Computed values

[DFT-r2SCAN] Li2CdGeSe2Te2 (Aem2): density = 4.511 g/cm³, mean distance to the nearest neighbour = 2.506 Å, lattice constant a = 8.720 Å, lattice constant b = 8.517 Å, lattice constant c = 12.13 Å